Calculated properties

Crystal; Symmetry; Case; Functional; Remark; Result; experiment
TiTa₂Mo; Immm, no. 71; -; PBEsol; -; density of states within about 0.4 eV of the Fermi energy 1.159 states/eV per atom; -
MgYNi2Ga2; C2/m; -; HSE06; -; density of states within about 0.4 eV of the Fermi energy 0.465 states/eV per atom; -
W₃S₈O; Cmmm, no. 65; pressure: 4 GPa; r²SCAN+SOC; -; density of states within about 0.4 eV of the Fermi energy 0.474 states/eV per atom; -
HfVS₂Se₂; P2/m, no. 10; -; optB88-vdW+SOC; -; "density of states within about 0.4 eV of the Fermi energy 0.540 states/eV per atom; largest local spin magnetic moment μ_spin 1.140 μB; largest orbital moment magnitude on any atom 0.018 μB"; -
Nb₄CuAgAl₆; C2/m, no. 12; -; r²SCAN+rVV10; -; density of states within about 0.4 eV of the Fermi energy 0.417 states/eV per atom; -
Al₆MoWCo₄; I4/mmm, no. 139; lattice fixed to that of Ti₆MoWCo₄; PBEsol+SOC; -; "density of states within about 0.4 eV of the Fermi energy 0.747 states/eV per atom; largest local spin magnetic moment μ_spin 0.427 μB; largest orbital moment magnitude on any atom 0.030 μB"; -
TaVSn₂; Imm2, no. 44; -; GAM; -; density of states within about 0.4 eV of the Fermi energy 0.718 states/eV per atom; -
MoGeO₂; C2/m, no. 12; -; LDA; doubtful; density of states within about 0.4 eV of the Fermi energy 0.408 states/eV per atom; -
Tl2O2FI; Pmm2; -; vdW-DF2; -; density of states within about 0.4 eV of the Fermi energy 0.241 states/eV per atom; -
Ca6PdSb2Au3; Immm; -; AM05; -; density of states within about 0.4 eV of the Fermi energy 0.311 states/eV per atom; -
Sc₃SiC; Pm3̄m, no. 221; -; mBEEF; -; density of states within about 0.4 eV of the Fermi energy 0.434 states/eV per atom; -
Ti₃AsN₂; P6₃/mmc, no. 194; lattice fixed to that of Ti₃AuN₂; HISS+SOC; doubtful: the average over energy may be far from the value at the Fermi level itself, and can even change the other way; density of states within about 0.4 eV of the Fermi energy 0.483 states/eV per atom; -
epsilon-Ti₂N; -; -; vdW-DF; -; density of states within about 0.4 eV of the Fermi energy 0.558 states/eV per atom; -
Be₂SnPbSb₄; I4̄, no. 82; -; HSEsol; -; "density of states within about 0.4 eV of the Fermi energy 0.051 states/eV per atom; mixing energy relative to BeSnSb₂ and BePbSb₂ in the I4̄2d structure 0.934 meV per atom"; -
Sr₃YAl₈; P3m1, no. 156; lattice fixed to that of Ca₃YAl₈; OFR2; -; density of states within about 0.4 eV of the Fermi energy 0.523 states/eV per atom; -
Y₃Co₂Ni; P4/mmm, no. 123; -; r2SCAN; -; "density of states within about 0.4 eV of the Fermi energy 0.473 states/eV per atom; spin polarization near E_F 16.18 %; largest local spin magnetic moment μ_spin 1.323 μB"; -
Sc₃HfZr₂Ni₆; C2/m, no. 12; -; r2SCAN; -; density of states within about 0.4 eV of the Fermi energy 0.783 states/eV per atom; -
magnetite (Fe₃O₄); Fd3̄m, no. 227; uniaxially strained by +3% along [001], zero transverse strain; r2SCAN; -; "density of states within about 0.4 eV of the Fermi energy 0.503 states/eV per atom; spin polarization near E_F -99.96 %; largest local spin magnetic moment μ_spin 3.968 μB; strain energy per atom 7.767 meV per atom; tension-positive uniaxial stress 7.528 GPa"; unstrained Fe3O4 (Fd-3m): ordered moment = 3.7 μB (powder, for Fe, 298 K, B (octahedral) site, room temperature uncertain)
Ti₂MoPt; P4/mmm, no. 123; -; AM05; -; density of states within about 0.4 eV of the Fermi energy 0.705 states/eV per atom; -
CaFeC; P4/nmm, no. 129; -; r2SCAN; -; density of states within about 0.4 eV of the Fermi energy 0.628 states/eV per atom; -
TiNbAl2; Pmn21; -; rSCAN; -; density of states within about 0.4 eV of the Fermi energy 0.608 states/eV per atom; -
CoNi₂Ru; I4/mmm, no. 139; -; PBEsol; -; "density of states within about 0.4 eV of the Fermi energy 1.669 states/eV per atom; modulus of rigidity (Hill average) 131.6 GPa; Hill Young's modulus E_H 340.4 GPa; ω_max(Γ) of the simulation cell 279.2 1/cm; VRH Poisson's ratio 0.293; longitudinal sound speed in the polycrystalline material 6.560 km s⁻¹"; -
La₅Nb₂O₁₂; C2/m, no. 12; -; AM05; doubtful: a missing or small moment may come from starting with too little spin, or none; density of states within about 0.4 eV of the Fermi energy 0.113 states/eV per atom; -
Ti6MoWGe4; C2/m; -; optB88-vdW; -; density of states within about 0.4 eV of the Fermi energy 0.704 states/eV per atom; -
Pt₃Te₂Se₄; Cm, no. 8; -; BEEF-vdW; -; density of states within about 0.4 eV of the Fermi energy 0.331 states/eV per atom; -
TaNb₇Mo₄; I4/mmm, no. 139; -; HSE03; -; "density of states within about 0.4 eV of the Fermi energy 0.842 states/eV per atom; mixing energy relative to Ta₂Mo and Nb₂Mo in the P4/mmm structure 4.053 meV per atom"; -
Nb₂MoAlC₂; P6₃mc, no. 186; -; MS2; -; density of states within about 0.4 eV of the Fermi energy 0.402 states/eV per atom; -
SnPb₃S₈; P422, no. 89; -; PBEsol; -; "density of states within about 0.4 eV of the Fermi energy 0.053 states/eV per atom; modulus of rigidity (Hill average) 24.38 GPa; Hill Young's modulus E_H 64.46 GPa; ω_max(Γ) of the simulation cell 482.7 1/cm; VRH Poisson's ratio 0.322; longitudinal sound speed in the polycrystalline material 3.902 km s⁻¹"; -
Ta₂Mo₃W; Cmmm, no. 65; -; r²SCAN+SOC; -; "density of states within about 0.4 eV of the Fermi energy 0.499 states/eV per atom; mixing energy relative to Ta₅W and Mo₅W in the Cmmm structure -156.1 meV per atom"; -
θ-MnN; -; uniaxially strained by +3% along [110], zero transverse strain; AM05; -; "density of states within about 0.4 eV of the Fermi energy 0.431 states/eV per atom; largest local spin magnetic moment μ_spin 3.222 μB"; unstrained MnN (θ, tetragonally distorted rocksalt, I4/mmm): ordered moment = 3.3 μB (for Mn, 298 K, neutron powder diffraction)
ZrTiO₂; P321, no. 150; -; HSE06; -; "density of states within about 0.4 eV of the Fermi energy 0.048 states/eV per atom; ω_max(Γ) of the simulation cell 602.4 1/cm; mixing energy relative to TiO and ZrO in the P6̄2m structure 40.32 meV per atom"; -
NiPtPd₈Bi₂; C2/m, no. 12; pressure: 1.5 GPa; HSE06; -; density of states within about 0.4 eV of the Fermi energy 0.503 states/eV per atom; -